Calculated properties

tetragonal ordered Sn0.25Si0.75Se2 [P-4, tetragonal] by PBEsol -> ρ 4.302 g/cc, average nearest-neighbor distance 2.310 Å, lattice parameter along the a axis 5.832 Å, lattice parameter c 9.472 Å, average Si-site bond length (4 nearest neighbors) 2.293 Å
trigonal BAlP2 [P3m1, trigonal] by PBEsol -> ρ 2.623 g/cc, average nearest-neighbor distance 2.080 Å, lattice parameter along the a axis 3.488 Å, lattice parameter c 5.992 Å, average B-site bond length (4 nearest neighbors) 2.072 Å
tetragonal Pd2PrSb2 [I4/mmm, tetragonal] by PBE -> ρ 8.543 g/cc, average nearest-neighbor distance 2.833 Å, lattice parameter along the a axis 4.521 Å, lattice parameter c 11.36 Å, average Pd-site bond length (4 nearest neighbors) 2.666 Å
trigonal CaHgOSe [P3m1, trigonal] by PBEsol -> ρ 6.023 g/cc, average nearest-neighbor distance 2.362 Å, lattice parameter along the a axis 4.045 Å, lattice parameter c 6.531 Å, average Ca-site bond length (3 nearest neighbors) 2.344 Å
cubic Li5AsO [F-43m, cubic] by PBEsol -> ρ 1.990 g/cc, average nearest-neighbor distance 2.074 Å, lattice parameter along the a axis 7.485 Å, average As-site bond length (16 nearest neighbors) 3.132 Å
GaAlP2 [P3m1] by PBEsol -> ρ 3.253 g/cc, average nearest-neighbor distance 2.358 Å, lattice parameter along the a axis 3.844 Å, lattice parameter c 6.328 Å, average P-site bond length (4 nearest neighbors) 2.360 Å
In7AlN6Sb2 [Pm] by r2SCAN -> ρ 6.183 g/cc, average nearest-neighbor distance 2.175 Å, lattice parameter along the a axis 6.259 Å, b-axis lattice constant 3.512 Å, lattice parameter c 14.31 Å, lattice angle β of the conventional cell 98.49 °
cubic SnAl2PbO6 [Fm-3m, cubic] by PBEsol -> ρ 7.577 g/cc, average nearest-neighbor distance 2.023 Å, lattice parameter along the a axis 7.472 Å, average Al-site bond length (6 nearest neighbors) 1.868 Å
orthorhombic AlGa2NAs2 [Imm2, orthorhombic] by PBEsol -> ρ 5.075 g/cc, average nearest-neighbor distance 2.215 Å, lattice parameter along the a axis 3.710 Å, b-axis lattice constant 3.784 Å, lattice parameter c 15.39 Å, average N-site bond length (4 nearest neighbors) 2.068 Å
tetragonal TaNa3O8 [I-42m, tetragonal] by r2SCAN -> ρ 4.301 g/cc, average nearest-neighbor distance 1.763 Å, lattice parameter along the a axis 6.158 Å, lattice parameter c 7.695 Å, average Na-site bond length (first coordination sphere) 2.678 Å
monoclinic CSi7 [Pm, monoclinic] by PBE -> ρ 2.459 g/cc, average nearest-neighbor distance 2.148 Å, lattice parameter along the a axis 6.065 Å, b-axis lattice constant 3.645 Å, lattice parameter c 6.372 Å, lattice angle β of the conventional cell 90.42 °
cubic perovskite CrBaO3 by r2SCAN (remark: not the ground state) -> ρ 6.539 g/cc, average nearest-neighbor distance 2.123 Å, lattice parameter along the a axis 3.921 Å, average Cr-site bond length (6 nearest neighbors) 1.960 Å